Calculated properties

Crystal	Space group	Case	Theory	Result
O8 Ti1 V3	Cmmm, orthorhombic	P_O defect (site 3 of 3), substituted fraction x = 1/16	HSEsol	total spin moment ms of the cell 5 Bohr magnetons; largest single-site spin moment (m_max) 1.091 Bohr magnetons
TiMo5	P2/m	(100) surface, 11.0 Å film	DFT-PBE	N(E) within ~0.2 eV of EF 0.927 states/eV per atom